r2SCANh gives ordered AgCd$_2$AlTe$_{0.125}$S$_{3.875}$ (space group #8) a calculated energy gap of 2.25 eV.

r²SCAN predicts that Zr48BO23 (space group P-31m) (no spin) has a mass per unit volume of 6.86 g/cm³, a cohesive energy of 6.70 eV per atom and a N(E$_F$) of 0.394 per eV per atom.

r²SCAN predicts that intermetallic ZrIrSn (space group #189) has a mass per unit volume of 11.54 g/cm³, an energy relative to the most stable decomposition products of 18 meV atom⁻¹, a cohesive energy of 6.14 eV per atom and a N(E$_F$) of 0.15 per eV per atom.

r²SCAN gives Pt3In2 (space group P63/mmc) a formation energy per atom of -0.58 eV per atom.

r²SCAN predicts that intermetallic Fe$_{13}$Ir$_3$ (space group #123) has a compression modulus of 206 GPa.

r²SCAN predicts that NaYMgWO$_6$ (space group #7) has a modulus of rigidity of 78 GPa and a Young's modulus of 198 GPa.

the study of adsorption in HSE06+D4 (starting from r2SCAN's structures) gives intermetallic Pt$_2$Ga$_3$(01$\bar{1}$1) surface (space group #164) an energy of adsorption of CO from the D4-corrected HSE06 hybrid functional of -0.98 eV.

GGA-PBEsol predicts that Zr$_4$NbC$_4$ (zirconium niobium carbide) (space group #87) has a mass per unit volume of 6.80 g/cm³, an energy relative to the most stable decomposition products of 57 meV atom⁻¹ and a N(E$_F$) of 0.53 per eV per atom.